Relaxed structures from a DFT study of an As vacancy near the interface of Al2O3 on In0.5Ga0.5As(110)

They can include metastable forms and reference structures, such as a clean host or a free molecule. Learned potentials proposed many of the starting structures, and made any amorphous part.

A periodic cell (Al60As53Ga30H4In24O90, charge +1), relaxed in r2SCAN:
261
Lattice="11.849 0 0 0 12.4576 0 0.4713 -0.3127 30.4117" pbc="T T T"
As 1.676 4.141 0.142
As 1.647 8.245 0.183
As 7.362 8.268 0.197
As 1.655 -0.001 0.305
As 7.815 4.145 0.433
Ga 3.116 6.207 0.492
Ga 9.071 1.906 0.658
Ga 8.896 6.457 0.673
Ga 8.943 10.031 0.743
Ga 2.749 10.313 0.812
As 7.732 12.284 0.807
Ga 2.79 2.115 0.865
H 8.547 12.298 2.085
In 0.245 4.139 2.353
In 0.293 8.228 2.434
In 6.135 4.178 2.513
In 6.072 8.224 2.487
In 0.191 12.374 2.493
As 10.504 2.043 2.633
As 4.476 2.13 2.636
As 4.452 6.176 2.595
As 10.455 6.207 2.562
As 4.42 10.271 2.611
As 10.47 10.254 2.645
In 5.862 12.41 2.711
As 1.749 -0.045 4.631
As 1.715 4.13 4.582
As 7.692 4.118 4.634
Ga 9.067 6.195 4.645
As 1.761 8.229 4.624
As 7.665 8.252 4.6
As 7.635 -0.044 4.679
Ga 9.033 2.033 4.661
Ga 3.085 2.067 4.704
Ga 3.146 6.166 4.672
Ga 3.087 10.319 4.692
Ga 9.023 10.325 4.663
In 0.157 -0.028 6.71
As 10.395 2.035 6.742
In 0.155 4.108 6.687
In 6.097 4.108 6.728
As 4.488 6.171 6.745
As 10.399 6.178 6.739
In 6.082 8.247 6.696
In 0.145 8.252 6.684
As 4.491 10.332 6.721
As 10.409 10.344 6.713
In 6.069 -0.033 6.778
As 4.474 2.046 6.767
As 1.755 -0.037 8.797
As 7.683 -0.031 8.843
Ga 3.118 2.044 8.845
Ga 9.045 2.045 8.829
As 1.741 4.112 8.799
As 7.667 4.107 8.84
Ga 3.115 6.189 8.795
Ga 9.042 6.178 8.819
As 1.743 8.263 8.773
As 7.686 8.256 8.789
Ga 3.115 10.337 8.765
Ga 9.029 10.344 8.757
As 4.522 10.334 10.794
As 10.442 10.353 10.81
In 0.188 0.008 10.896
In 6.085 -0.029 10.918
As 10.385 2.043 10.924
In 6.09 4.107 10.948
In 11.998 4.105 10.888
As 4.477 6.186 10.872
As 10.397 6.185 10.91
In 0.176 8.241 10.874
In 6.092 8.249 10.864
As 4.474 2.035 10.955
Ga 8.831 10.37 12.618
Ga 3.146 10.354 12.81
Ga 3.088 6.197 12.907
As 1.746 -0.086 12.994
Ga 3.099 2.007 13.044
Ga 9.065 2.056 13.044
As 1.761 4.106 12.963
Ga 9.076 6.185 13.018
As 1.735 8.306 12.968
As 7.673 8.252 13.023
As 7.657 0.003 13.064
As 7.658 4.13 13.08
In 11.709 11.814 14.825
As 4.529 10.408 14.86
As 10.598 1.837 14.987
In 12.025 4.097 15.042
As 4.371 6.177 15.002
As 10.534 6.364 15.034
In 5.953 8.251 15.043
In 11.871 8.793 14.961
As 4.435 2.021 15.177
In 6.007 4.1 15.171
In 6.165 -0.016 15.274
Ga 2.563 6.497 16.67
Ga 3.03 10.412 16.776
As 1.508 -0.073 16.909
Ga 2.741 2.039 17.012
As 7.982 3.813 16.972
Ga 9.093 6.006 17.008
As 7.485 7.95 17.196
As 1.385 8.576 17.158
Ga 9.715 1.735 17.307
As 1.479 4.294 17.318
As 7.752 0.09 17.382
Ga 8.476 10.249 17.455
H 4.064 10.568 17.967
H 7.305 3.962 18.326
O 3.525 6.645 18.322
O 10.259 9.984 18.257
O 10.857 2.829 18.47
O 3.367 1.441 18.877
O 9.978 5.564 18.875
O 10.437 0.494 18.996
O 4.97 4.051 19.113
Al 11.354 4.456 19.133
Al 10.959 11.343 19.159
Al 2.079 0.123 19.267
Al 3.771 5.267 19.369
Al 3.839 7.83 19.581
Al 7.002 8.405 19.63
O 5.138 9.015 19.563
O 8.021 9.883 19.554
Al 9.783 9.066 19.733
O 0.741 11.157 19.737
O 8.747 7.681 19.932
Al 11.158 1.819 19.975
Al 4.005 2.665 19.975
O 6.254 11.535 20.062
O 2.765 4.07 20.223
O 3.161 11.257 20.232
O 1.087 1.336 20.273
Al 8.982 6.026 20.269
Al 4.821 10.602 20.315
O 5.92 2.277 20.392
Al 6.226 3.998 20.378
O 0.686 5.667 20.413
O 2.283 8.339 20.363
O 7.328 5.382 20.522
O 4.516 6.475 20.496
Al 1.849 10.082 20.528
O 11.304 8.528 20.641
O 10.027 10.701 20.734
Al 8.067 11.167 20.745
Al 6.294 0.654 20.754
O 10.911 3.591 20.756
Al 0.784 7.362 20.91
O 8.028 0.493 21.095
O 6.66 7.936 21.384
Al 1.656 4.583 21.501
Al 5.912 6.295 21.602
O 10.642 1.155 21.673
O 3.533 2.126 21.664
Al 1.845 1.756 21.8
O 5.433 4.478 21.908
O 9.803 5.916 21.884
Al 11.167 9.941 21.966
O 5.213 0.383 22.062
O 4.94 10.163 22.088
Al 8.985 1.381 22.228
O 1.169 9.947 22.152
Al 10.181 4.18 22.262
O 7.735 10.435 22.359
O 1.121 3.174 22.524
Al 6.409 9.232 22.55
O 8.717 3.115 22.608
O 2.611 5.42 22.716
O 0.55 7.051 22.711
O 1.395 0.472 22.963
Al 4.8 1.944 22.997
Al 10.611 7.127 23.018
Al 11.447 0.401 23.056
O 5.173 6.577 23.166
O 10.402 8.858 23.154
Al 4.726 11.58 23.231
Al 4.313 5.004 23.345
O 11.006 11.22 23.281
O 8.914 0.404 23.704
O 11.112 4.37 23.734
Al 1.947 9.639 23.717
O 2.87 8.155 23.825
O 6.427 1.929 23.882
Al 1.947 6.593 23.924
Al 7.938 11.345 23.927
O 4.252 3.389 24.044
Al 7.561 3.27 24.115
O 3.193 10.862 24.138
O 4.065 0.703 24.152
O 6.108 8.716 24.181
O 6.24 11.651 24.165
Al 0.446 2.973 24.314
O 11.152 1.539 24.363
Al 4.504 7.627 24.409
Al 2.322 0.545 24.494
O 10.111 6.703 24.639
Al 10.694 10.01 24.587
O 6.889 4.729 24.651
O 3.582 6.002 24.914
O 0.67 9.654 24.902
O 8.839 10.234 24.939
O 2.043 2.218 24.963
Al 9.471 1.247 25.232
Al 5.975 0.614 25.283
O 8.793 2.892 25.348
Al 11.216 5.317 25.281
O 0.889 6.378 25.397
Al 3.676 2.773 25.587
O 12.071 3.819 25.873
Al 6.533 8.494 25.901
O 2.032 -0.224 26.042
O 7.704 0.436 25.96
Al 3.315 11.014 25.977
O 7.505 6.996 26.069
O 4.8 8.159 26.128
Al 9.255 7.02 26.172
O 5.004 1.787 26.336
Al 6.831 5.295 26.285
O 4.93 11.468 26.291
O 10.751 10.312 26.356
O 2.974 3.971 26.746
Al 3.762 5.593 26.652
O 10.177 5.632 26.774
O 2.504 9.695 26.818
Al 0.633 9.936 26.764
Al 8.966 10.088 26.779
O 10.069 1.396 26.878
O 7.118 9.81 26.917
O 5.356 5.421 27.081
Al 1.163 6.807 27.148
Al 8.968 3.037 27.152
Al 1.305 3.654 27.273
O 9.433 8.363 27.294
O 2.881 6.948 27.437
O 7.718 4.298 27.48
Al 3.717 8.553 27.522
O 12.13 8.268 27.582
Al 7.91 0.327 27.73
Al 5.745 10.729 27.689
Al 1.744 0.3 27.831
O 0.931 1.956 27.826
O 0.723 5.26 27.957
O 0.48 11.439 27.962
O 9.063 11.45 27.981
Al 4.951 1.206 28.088
O 3.388 0.53 28.226
Al 11.07 1.836 28.241
O 6.269 -0.13 28.298
O 8.021 1.98 28.271
O 10.389 3.487 28.315
Al 10.838 5.192 28.364
O 4.718 9.582 28.474
Al 10.65 8.243 28.63
Al 10.709 11.467 28.796
Al 6.938 3.314 28.858
O 5.413 2.567 29.034
O 10.501 6.595 29.36
O 10.688 0.695 29.508
O 10.577 9.801 29.501
H 4.669 5.902 29.767

A periodic cell (Al60As53Ga30H4In24O90, charge +2, net moment 1 μB), relaxed in r2SCAN:
261
Lattice="11.849 0 0 0 12.4576 0 0.4713 -0.3127 30.4117" pbc="T T T"
As 1.687 4.124 0.158
As 1.686 8.22 0.217
As 7.371 8.262 0.199
As 1.668 12.435 0.316
As 7.827 4.137 0.431
Ga 3.144 6.157 0.501
Ga 9.091 1.895 0.644
Ga 8.908 6.448 0.664
Ga 8.953 10.027 0.736
Ga 2.775 10.3 0.81
As 7.748 12.278 0.815
Ga 2.804 2.091 0.865
H 8.564 12.302 2.092
In 0.257 4.133 2.362
In 0.305 8.22 2.441
In 6.159 4.165 2.506
In 6.093 8.216 2.486
In 0.21 12.364 2.501
As 10.515 2.038 2.634
As 4.492 2.127 2.642
As 4.468 6.173 2.61
As 10.462 6.206 2.565
As 4.439 10.268 2.62
As 10.477 10.253 2.651
In 5.882 12.403 2.712
As 1.762 -0.047 4.642
As 1.724 4.125 4.592
As 7.702 4.117 4.639
Ga 9.082 6.186 4.646
As 1.77 8.227 4.637
As 7.675 8.249 4.608
As 7.646 -0.047 4.688
Ga 9.05 2.021 4.658
Ga 3.105 2.057 4.71
Ga 3.158 6.151 4.679
Ga 3.103 10.31 4.695
Ga 9.039 10.315 4.669
In 0.172 -0.026 6.72
As 10.401 2.043 6.747
In 0.169 4.109 6.698
In 6.111 4.107 6.733
As 10.405 6.186 6.745
In 6.098 8.247 6.704
In 0.159 8.252 6.697
As 4.501 10.338 6.729
As 10.418 10.352 6.724
In 6.084 -0.033 6.787
As 4.484 2.052 6.777
As 4.496 6.179 6.755
As 1.762 -0.033 8.807
Ga 9.054 2.039 8.837
As 1.748 4.116 8.807
As 7.672 4.109 8.849
Ga 3.127 6.186 8.809
Ga 9.053 6.172 8.829
As 1.751 8.265 8.786
As 7.693 8.259 8.799
Ga 3.126 10.333 8.774
Ga 9.041 10.342 8.772
As 7.689 -0.03 8.854
Ga 3.131 2.042 8.86
As 4.527 10.341 10.801
As 10.45 10.357 10.819
In 0.197 0.009 10.909
In 6.092 -0.026 10.934
As 10.39 2.049 10.93
In 12.007 4.105 10.9
As 4.485 6.192 10.883
As 10.402 6.19 10.918
In 0.186 8.242 10.89
In 6.103 8.252 10.882
As 4.48 2.042 10.965
In 6.102 4.109 10.964
Ga 8.836 10.37 12.631
Ga 3.152 10.347 12.822
Ga 3.094 6.196 12.921
As 1.753 -0.085 13.001
As 1.764 4.107 12.972
Ga 9.083 6.182 13.032
As 1.739 8.305 12.982
As 7.679 8.254 13.034
As 7.662 0.005 13.073
Ga 3.105 2.007 13.06
Ga 9.073 2.054 13.057
As 7.665 4.131 13.092
In 11.717 11.816 14.842
As 4.535 10.411 14.863
As 10.606 1.836 14.996
As 4.376 6.179 15.01
As 10.538 6.37 15.042
In 11.872 8.799 14.976
In 12.024 4.103 15.054
In 5.957 8.252 15.058
As 4.44 2.028 15.184
In 6.016 4.104 15.189
In 6.165 -0.01 15.285
Ga 2.564 6.498 16.678
Ga 3.033 10.412 16.78
As 1.522 -0.066 16.905
Ga 2.743 2.051 17.02
As 7.991 3.813 16.979
Ga 9.095 6.009 17.02
As 7.488 7.955 17.202
As 1.389 8.578 17.163
Ga 9.728 1.727 17.325
As 1.479 4.299 17.321
As 7.752 0.096 17.385
Ga 8.473 10.254 17.467
H 4.073 10.573 17.962
H 7.307 3.963 18.328
O 3.525 6.65 18.328
O 10.259 9.992 18.26
O 10.864 2.839 18.473
O 3.365 1.45 18.875
O 9.978 5.573 18.876
O 10.441 0.504 18.989
O 4.973 4.059 19.116
Al 11.354 4.466 19.143
Al 10.957 11.35 19.166
Al 2.079 0.129 19.27
Al 3.777 5.276 19.379
Al 3.84 7.838 19.586
Al 7 8.414 19.635
O 5.139 9.024 19.566
O 8.021 9.892 19.556
Al 9.783 9.073 19.737
O 0.743 11.166 19.733
O 8.745 7.689 19.929
Al 11.16 1.828 19.98
Al 4.007 2.673 19.976
O 6.255 11.542 20.064
O 2.766 4.078 20.223
O 3.161 11.264 20.231
O 1.087 1.343 20.272
Al 8.98 6.035 20.271
Al 4.822 10.609 20.323
O 5.919 2.283 20.393
Al 6.228 4.004 20.383
O 0.683 5.672 20.413
O 2.28 8.347 20.363
O 7.328 5.389 20.525
O 4.519 6.485 20.502
Al 1.848 10.091 20.53
O 11.301 8.534 20.646
O 10.028 10.71 20.738
Al 6.295 0.661 20.757
O 10.906 3.598 20.759
Al 8.066 11.174 20.752
Al 0.782 7.368 20.911
O 8.029 0.501 21.095
O 6.663 7.944 21.388
Al 1.657 4.59 21.503
Al 5.917 6.302 21.606
O 10.642 1.159 21.672
O 3.534 2.132 21.663
Al 1.846 1.762 21.8
O 5.435 4.484 21.912
O 9.802 5.925 21.885
Al 11.165 9.948 21.973
O 5.215 0.39 22.066
O 4.941 10.17 22.093
Al 8.985 1.388 22.23
O 1.167 9.956 22.154
Al 10.177 4.189 22.263
O 7.736 10.443 22.365
O 1.123 3.18 22.523
O 8.715 3.122 22.611
Al 6.41 9.239 22.555
O 2.612 5.428 22.718
O 0.55 7.058 22.712
O 1.396 0.479 22.962
Al 4.801 1.952 22.997
Al 10.61 7.135 23.019
Al 11.447 0.407 23.057
O 5.176 6.584 23.169
O 10.402 8.865 23.161
Al 4.728 11.588 23.235
Al 4.314 5.011 23.347
O 11.005 11.227 23.289
O 8.912 0.412 23.706
O 11.113 4.378 23.732
Al 1.945 9.646 23.717
O 2.87 8.162 23.829
O 6.426 1.936 23.888
Al 1.947 6.6 23.924
Al 7.937 11.353 23.934
O 4.251 3.395 24.044
Al 7.56 3.278 24.118
O 3.19 10.872 24.137
O 4.067 0.712 24.156
O 6.11 8.723 24.186
O 6.238 11.656 24.174
Al 0.445 2.98 24.309
O 11.152 1.546 24.362
Al 4.506 7.634 24.411
Al 2.324 0.55 24.49
O 10.109 6.708 24.64
Al 10.694 10.018 24.595
O 6.883 4.733 24.659
O 3.585 6.009 24.917
O 0.671 9.662 24.908
O 8.841 10.244 24.949
O 2.041 2.223 24.967
Al 9.474 1.255 25.232
Al 5.977 0.627 25.283
Al 11.214 5.324 25.278
O 8.793 2.899 25.352
O 0.89 6.383 25.399
Al 3.677 2.776 25.585
O 12.066 3.825 25.869
Al 6.534 8.499 25.905
O 2.036 -0.218 26.041
O 7.701 0.442 25.964
Al 3.314 11.013 25.973
O 7.504 7.001 26.075
O 4.801 8.165 26.132
Al 9.253 7.024 26.172
O 5.001 1.79 26.343
Al 6.828 5.3 26.292
O 4.923 11.467 26.304
O 10.753 10.313 26.37
O 2.977 3.976 26.745
Al 3.766 5.599 26.653
O 10.18 5.64 26.777
O 2.504 9.699 26.823
Al 0.637 9.938 26.768
Al 8.963 10.092 26.786
O 10.069 1.399 26.88
O 7.117 9.812 26.927
O 5.356 5.428 27.098
Al 1.166 6.806 27.148
Al 8.966 3.039 27.155
Al 1.306 3.658 27.256
O 9.432 8.365 27.299
O 2.883 6.952 27.446
O 7.716 4.3 27.488
Al 3.72 8.556 27.522
O 12.138 8.268 27.595
Al 7.904 0.328 27.732
Al 5.739 10.728 27.698
Al 1.745 0.312 27.809
O 0.932 1.966 27.826
O 0.729 5.258 27.961
O 0.486 11.451 27.967
O 9.061 11.454 27.989
Al 4.946 1.206 28.093
O 3.377 0.542 28.248
Al 11.072 1.843 28.238
O 6.265 -0.13 28.308
O 8.021 1.98 28.277
O 10.387 3.491 28.32
Al 10.842 5.193 28.36
O 4.713 9.581 28.491
Al 10.651 8.244 28.627
Al 10.711 11.47 28.789
Al 6.933 3.313 28.857
O 5.411 2.562 29.049
O 10.507 6.594 29.367
O 10.693 0.701 29.511
O 10.582 9.803 29.504
H 4.696 5.873 29.779

A periodic cell (Al60As53Ga30H4In24O90, charge +3), relaxed in r2SCAN:
261
Lattice="11.849 0 0 0 12.4576 0 0.4713 -0.3127 30.4117" pbc="T T T"
As 1.66 4.119 0.142
As 1.633 8.213 0.188
As 7.348 8.267 0.178
As 1.637 12.42 0.317
As 7.821 4.154 0.428
Ga 3.099 6.176 0.487
Ga 9.075 1.916 0.628
Ga 8.895 6.469 0.654
Ga 8.921 10.046 0.704
Ga 2.733 10.282 0.815
As 7.731 12.293 0.802
Ga 2.762 2.083 0.855
H 8.544 12.308 2.081
In 0.227 4.111 2.341
In 0.281 8.197 2.429
In 6.126 4.145 2.48
In 6.053 8.19 2.454
In 0.176 12.346 2.494
As 10.489 2.016 2.63
As 4.466 2.099 2.622
As 4.444 6.139 2.587
As 10.442 6.182 2.555
As 4.411 10.234 2.616
As 10.456 10.225 2.612
In 5.841 12.377 2.67
Ga 9.004 1.987 4.628
As 1.719 4.08 4.567
As 7.657 4.067 4.627
Ga 9.037 6.141 4.609
As 1.768 8.185 4.616
As 7.635 8.198 4.585
Ga 8.978 10.277 4.575
As 1.754 12.362 4.633
Ga 3.088 2.018 4.684
Ga 3.144 6.115 4.654
Ga 3.089 10.274 4.692
As 7.605 12.367 4.662
In 0.143 8.163 6.646
As 10.427 10.277 6.612
As 10.398 1.971 6.701
In 0.155 4.042 6.65
In 6.08 4.041 6.731
As 10.401 6.109 6.688
In 6.044 8.171 6.665
In 0.152 12.384 6.687
As 4.44 1.977 6.79
As 4.448 6.101 6.766
As 4.472 10.268 6.755
In 6.046 12.366 6.758
Ga 8.759 10.258 8.325
Ga 9.109 1.953 8.789
As 1.69 4.03 8.797
As 7.743 4.019 8.795
Ga 3.058 6.112 8.808
Ga 9.108 6.096 8.768
As 7.684 8.147 8.794
As 1.665 8.223 8.793
Ga 3.08 10.256 8.785
As 1.67 12.296 8.84
Ga 3.055 1.957 8.854
As 7.691 12.358 8.865
In 6.152 3.996 10.85
As 4.538 6.041 10.792
As 4.508 10.24 10.814
As 4.505 1.979 10.881
In 11.992 4.009 10.909
As 10.38 6.139 10.922
In 6.051 8.161 10.851
In 6.037 12.331 10.909
As 10.368 1.892 10.963
In 0.248 8.151 11.011
In 0.26 -0.088 11.066
As 11.012 10.256 12.767
As 2.078 -0.094 12.935
Ga 3.284 5.986 12.882
As 2.025 8.077 12.9
Ga 3.305 10.207 12.94
Ga 8.977 1.93 13.043
Ga 3.281 2.032 13.029
As 1.803 4.009 12.954
Ga 8.967 6.033 12.966
As 7.55 8.096 13.022
Ga 8.647 10.254 12.954
As 7.497 -0.081 13.102
As 7.58 3.991 13.055
In 11.901 8.267 14.588
In 12.042 12.277 14.686
As 10.401 6.113 14.947
As 10.498 1.873 15.017
In 12.046 4.018 15.025
As 4.38 6.04 15.062
In 5.954 8.099 15.125
As 4.521 10.255 15.091
As 4.46 1.994 15.222
In 6.067 4.029 15.255
In 6.094 -0.072 15.376
Ga 2.47 6.394 16.637
Ga 2.742 10.021 16.774
As 1.596 12.248 16.942
Ga 2.764 2.008 17.031
As 8.03 3.78 17.024
As 0.981 8.348 16.958
Ga 9.102 5.991 17.072
As 7.539 7.949 17.225
As 1.449 4.207 17.314
As 7.766 0.084 17.389
Ga 9.734 1.712 17.402
Ga 8.5 10.263 17.5
H 3.445 9.532 18.185
H 7.301 3.895 18.348
O 3.425 6.705 18.254
O 10.293 10.036 18.268
O 10.852 2.876 18.5
O 3.368 1.491 18.874
O 9.983 5.609 18.882
O 10.479 0.543 18.979
O 4.966 4.139 19.081
Al 11.359 4.507 19.175
Al 10.993 11.387 19.181
Al 2.102 0.166 19.317
Al 3.789 5.387 19.361
Al 3.837 8.016 19.385
O 5.24 9.127 19.558
O 8.06 9.951 19.558
Al 7.032 8.474 19.659
O 0.786 11.215 19.75
Al 9.817 9.124 19.755
O 8.776 7.745 19.933
Al 11.173 1.875 20.006
Al 4.004 2.755 19.962
O 6.291 11.618 20.071
O 2.778 4.168 20.198
O 3.221 11.298 20.191
O 1.104 1.392 20.277
Al 8.985 6.09 20.284
O 2.272 8.398 20.295
O 5.916 2.357 20.38
Al 6.222 4.085 20.353
O 0.675 5.716 20.392
O 4.557 6.653 20.366
Al 4.886 10.665 20.383
O 7.332 5.455 20.491
Al 1.897 10.131 20.537
O 11.329 8.592 20.647
O 10.064 10.77 20.741
Al 6.312 0.74 20.765
O 10.917 3.642 20.776
Al 8.088 11.243 20.756
Al 0.804 7.417 20.897
O 8.05 0.577 21.091
O 6.706 8.007 21.401
Al 1.669 4.651 21.494
O 3.541 2.195 21.644
Al 5.876 6.404 21.553
O 10.656 1.2 21.672
Al 1.858 1.823 21.811
O 5.392 4.595 21.847
O 9.814 5.976 21.887
Al 11.2 9.998 21.982
O 5.215 0.439 22.056
O 4.97 10.218 22.125
Al 9.001 1.449 22.241
O 1.206 10.006 22.155
Al 10.186 4.245 22.278
O 7.759 10.509 22.367
O 1.136 3.243 22.516
O 8.728 3.18 22.618
Al 6.449 9.289 22.578
O 2.623 5.494 22.702
O 0.566 7.105 22.697
O 1.409 0.532 22.96
Al 4.804 2.003 22.991
Al 10.629 7.185 23.023
Al 11.46 0.457 23.066
O 5.152 6.67 23.124
O 10.422 8.916 23.159
Al 4.325 5.08 23.331
O 11.03 11.275 23.293
Al 4.742 11.646 23.252
O 8.935 0.465 23.708
O 11.131 4.434 23.736
Al 1.962 9.701 23.732
O 2.88 8.218 23.838
O 6.437 1.99 23.873
Al 1.961 6.655 23.921
Al 7.955 11.414 23.945
O 4.265 3.455 24.02
O 4.076 0.768 24.146
Al 7.568 3.333 24.123
O 3.203 10.93 24.145
O 6.137 8.765 24.199
O 6.255 11.717 24.174
Al 0.46 3.037 24.313
O 11.165 1.606 24.359
Al 4.519 7.692 24.407
Al 2.336 0.603 24.493
O 10.126 6.76 24.642
Al 10.705 10.066 24.6
O 6.87 4.784 24.651
O 3.61 6.058 24.906
O 0.68 9.713 24.911
O 8.854 10.294 24.949
O 2.057 2.28 24.952
Al 9.488 1.313 25.235
Al 5.992 0.683 25.286
Al 11.231 5.376 25.284
O 8.801 2.955 25.352
O 0.908 6.433 25.396
Al 3.692 2.841 25.571
O 12.081 3.875 25.875
Al 6.547 8.54 25.919
O 2.05 -0.159 26.044
O 7.716 0.496 25.958
Al 3.325 11.069 25.984
O 7.517 7.043 26.076
O 4.811 8.216 26.131
Al 9.266 7.069 26.175
O 5.004 1.842 26.334
Al 6.835 5.348 26.29
O 4.937 11.522 26.301
O 10.762 10.358 26.373
Al 3.779 5.652 26.648
O 2.988 4.03 26.736
O 10.195 5.686 26.778
O 2.513 9.752 26.825
Al 0.645 9.984 26.771
Al 8.974 10.137 26.789
O 10.084 1.455 26.88
O 7.128 9.86 26.931
O 5.367 5.479 27.099
Al 1.18 6.856 27.149
Al 8.979 3.092 27.158
Al 1.322 3.707 27.265
O 9.441 8.41 27.3
O 2.896 7.003 27.439
O 7.725 4.35 27.483
Al 3.729 8.607 27.519
O 12.145 8.314 27.59
Al 7.913 0.378 27.729
Al 5.75 10.779 27.698
Al 1.752 0.36 27.812
O 0.942 2.011 27.824
O 0.744 5.309 27.962
O 0.491 11.5 27.964
O 9.069 11.505 27.985
Al 4.948 1.254 28.089
Al 11.082 1.893 28.244
O 6.274 -0.078 28.302
O 3.384 0.583 28.263
O 8.03 2.029 28.27
O 10.396 3.54 28.327
Al 10.857 5.24 28.362
O 4.722 9.631 28.487
Al 10.662 8.284 28.627
Al 6.936 3.359 28.846
Al 10.717 11.515 28.786
O 5.413 2.615 29.035
O 10.509 6.636 29.369
O 10.69 0.746 29.512
O 10.577 9.844 29.498
H 4.663 5.875 29.776
